LiTaS2 (P6_3/mmc, hexagonal) / r²SCAN / formation energy: -1.20 eV/atom
Hg3As2 (mercury(II) arsenide) (Pn-3m, cubic) / GGA-PBE / formation energy: 0.32 eV/atom